{"formula": "Li2ZnGeTe4", "sg": "I-42m, tetragonal", "xc": "DFT (r2SCAN)", "cell length a [Å]": 6.052, "unit-cell parameter c [Å]": 12.89, "crystallographic density D_x [g/cc]": 4.658, "mean distance to the closest neighbouring atom [Å]": 2.645, "mean interatomic distance between lithium and its 4 nearest neighbouring atoms [Å]": 2.714}
{"formula": "ZnBiI", "sg": "Cmcm", "xc": "rVV10", "lowest zone-center optical phonon frequency (negative if imaginary) [cm⁻¹]": 15.15}
{"formula": "LaZnSi", "sg": "P4/nmm, tetragonal", "xc": "DFT (PBEsol)", "elastic stiffness constant C33 [GPa]": 92.78, "elastic stiffness constant C44 [GPa]": 24.11, "Drude plasma energy ħω_p averaged over directions [eV]": 3.789, "in-plane Drude plasma frequency [eV]": 4.338, "bare c-axis plasma frequency ω_p,c [eV]": 2.328, "product of resistivity and electron mean free path, averaged over directions [10⁻¹⁶ Ω m²]": 13.66}
{"formula": "Y3Au2CuAl3", "sg": "P-62m", "xc": "hybrid DFT (HSE06)", "theoretical band gap [eV]": 0.00}
{"formula": "Rb2CdZrO4", "sg": "I-4, tetragonal", "xc": "optB88-vdW", "mean atomic volume [Å^3/atom]": 20.0}
{"formula": "SrAg2PbCl6", "sg": "R-3, rhombohedral", "case": "+1.5% uniaxial strain along [1-100]", "xc": "hybrid DFT (HSE06)", "remark": "doubtful: the k-points may have missed a band edge, or a crossing of bands", "theoretical band gap [eV]": 4.62}
{"formula": "ordered TaGe0.25Sn0.75", "sg": "Cm, monoclinic", "xc": "PET-OMat-S (machine-learned potential)", "remark": "without LO-TO splitting", "top zone-centre optical mode [cm⁻¹]": 211}
{"formula": "NbMnRuIr", "sg": "F-43m, cubic", "case": "+0.5% biaxial strain in the (111) plane", "xc": "hybrid DFT (HSE06)", "density of states within about 0.2 eV of the Fermi energy [states/eV per atom]": 0.118, "degree of spin polarisation around E_F [%]": -10.66, "largest on-site spin moment [μ_B]": 4.289, "strain-induced change in total energy [meV/atom]": 1.077, "average of the two in-plane principal stresses (tension taken as positive) [GPa]": 2.297}